First-principles data

Rh3PtAl4 (Pmmm), at 1.5 GPa
functional: HSE06
remark: without LO-TO splitting
highest zone-center phonon frequency: 341 cm⁻¹

alpha-iron disilicide
functional: PET-OMat-S (machine-learned potential)
remark: without LO-TO splitting
highest zone-center phonon frequency: 533 cm⁻¹